formula, symmetry, method, density ρ [g/cm3], mean nearest-neighbour distance [Å], lattice parameter a [Å], c-axis lattice parameter [Å], avg. NN distance at the Pt site (8 neighbors) [Å]
Pt₆TeSe₅, "R32, no. 155", PBE, 11.77, 2.593, 7.048, 16.66, 2.755